Simulation summary

Compound  System  Functional  Remark  Result
beta-Si3N4  O_N–O_i pair, charge 0, spin 1/2, on the N site with 3 Si at a mean 1.73 Å, about Cs symmetry, nucleus: N with 3 Si at 1.71 to 1.74 Å, 2.58 Å from the atom with the most spin  PBEsol on HSE06 geometries  -  isotropic part of the nitrogen-14 hyperfine tensor 0.39 MHz; ¹⁴N anisotropic hyperfine constant b (A∥ = a + 2b) 2.97 MHz; e²Qq/h (¹⁴N) -1.81 MHz; spin-up minus spin-down electron count in the atom's Voronoi cell 0.052 electrons
AlN  Al_i, charge +2, spin 1/2, about C3v symmetry, nucleus: N with 4 Al at 1.88 to 1.90 Å, 4.72 Å from the atom with the most spin, mean of 3 alike  DD-PBE0 on HSE06 geometries  this charge is never the stable one; rough, as it's sensitive to the k-mesh  isotropic part of the nitrogen-14 hyperfine tensor 3.07 MHz; ¹⁴N anisotropic hyperfine constant b (A∥ = a + 2b) 0.14 MHz